r2SCAN+rVV10 predicts that trigonal La2O2Se(01-11) covered by rock-salt LiF(100) has a work of separation W_sep of 0.381 J m-2, a shortest interatomic distance across the interface of 1.99 Å and an interfacial dipole shift of -0.467 eV. r2SCAN+rVV10 predicts that P-3m1 CaMg2Sb2(10-11) on P-3m1 CaMg2Bi2(10-11) has a work of separation W_sep of 1.08 J m-2, a shortest interatomic distance across the interface of 2.83 Å and an interfacial dipole shift of -0.129 eV.